Computed values

Calculations on hexagonal diamond Si (space group P63/mmc, no. 194) with GFN1-xTB (tight binding) yield an energy relative to the diamond cubic phase of 17.64 meV atom⁻¹.